First-principles data

At the RPBE level, MoCaSrBaO6 (F-43m, no. 216) (remark: doubtful: it includes the strain energy of another functional's geometry) shows an energy relative to the composition-weighted average of Ba2CaMoO6 and Sr2CaMoO6 in their Fm-3m forms of 3.048 meV per atom.